First-principles data

r²SCAN run on interface between SiO2 and Si(001) in model 4, Si dangling bond (backed by three Si, a model of the Pb1 centre) near the interface, located in Si, interface 2 at a distance of 0.8 Å (remark: one site in one model; shallow levels aren't counted) finished: stable charge across the gap of Si = 0.00 e
TASK run on an O vacancy near the interface of Si4O5N2 on Si(001), 1.3 Å into the amorphous Si4O5N2 from interface 2, at a site bonded to 2 Si (remark: one site in one model; shallow levels aren't counted) finished: stable charge across the gap of Si = 0.00 e
TASK run on vacant N site near the junction of Si3N4 with the (111) surface of Si, at a depth of 2.9 Å in amorphous Si3N4 from interface 2, 3-fold coordinated by Si (remark: one site in one model; shallow levels aren't counted; includes a wider rearrangement of the stack) finished: stable charge across the gap of Si = -1 e
HSE06 run on Si dangling bond (backed by three Si) with added OH near the interface of HfO2 on Si(001), 0.6 Å beneath the top (001) surface of Si in contact with HfO2, interface 1 (remark: one site in one model; shallow levels aren't counted; a lower structure may be missing) finished: stable charge across the gap of Si = 0.00 e
HSE06 run on Si dangling bond (backed by two Si and one O) with added F near the interface of HfO2/SiO2 on Si(001), 0.6 Å beneath the top (001) surface of Si in contact with SiO2, interface 1 (remark: one site in one model; shallow levels aren't counted; a lower structure may be missing) finished: stable charge across the gap of Si = 0.00 e